Computed values

- the reaction Rh(cod)(Cp)* → Rh(Cp)* + cod* on Rh(211) precovered with 7.3 CO per nm², 1.78 nm² cell, cod: 1,5-cyclooctadiene: rev-vdW-DF2 (remark: the barrier may be far too high, as the path may not begin at the reactant's lowest pose; DFT didn't follow the whole path) Rh-C bond length in the transition state (breaking bond) 2.97 Å, magnitude of the TS imaginary frequency with the slab atoms held fixed 91 cm-1, Q_ads^TS (Bader, net) 0.19 e, E_ZPE(TS) − E_ZPE(IS) -0.11 eV